Simulation summary

We ran r2SCAN with HSE06 band edges on a missing Cd atom in BeCdSi2P4 [I-4] and found that its ε(1-/2-) − Ev is 0.91 eV and its Ec − ε(1-/2-) is 1.14 eV. When interstitial H in Mg2CdZn2Te5 [I-4m2] (in the growth that favours it most) is calculated with r2SCAN+rVV10 with HSE06 band edges, the defect formation energy with EF halfway between the VBM and CBM is 1.89 eV. When a missing Cu atom in Dy3CuGeSe7 [P6_3] is calculated with r2SCAN with HSE06 band edges (remark: further charges may be stable), the N_unpaired (q = 0) is 1 and the N_unpaired (q = -1) is 0.00. When a Sn substitutional on In in zinc-blende InSb [F-43m] (under the most favorable growth conditions for the defect) is calculated with r2SCAN+rVV10 with HSE06 band edges (remark: further charges may be stable), the E_f(q = +1, EF = E_VBM) is -0.13 eV and the E_f(q = 0, EF = E_VBM) is 0.23 eV. We ran r2SCAN with HSE06 band edges on a missing N atom in CdCN2 [R-3m] (μi fixed by the host's decomposition phases) and found that its E_f(q = +1, EF = E_VBM) is -0.31 eV. When thortveitite-type Mn2P2O7(11-1) (terminated by half a plane of O, with half a plane of O and P beneath) is calculated with r2SCAN+U, the perpendicular relaxation of the outermost oxygen atoms away from the slab's central plane is -0.61 Å. We ran DFT (r2SCAN) on the (111) surface of Mg5CrS6 [C2/m] (ending in Mg2S2 over MgCrS2) and found that its γ_surf is 0.6 J/m2. We ran r2SCAN+rVV10 with HSE06 band edges on Cu on Bi's site in BiCuS2 [Pnma] (in the growth that favours it most) (remark: further charges may be stable) and found that its defect formation energy with EF halfway between the VBM and CBM is 0.57 eV.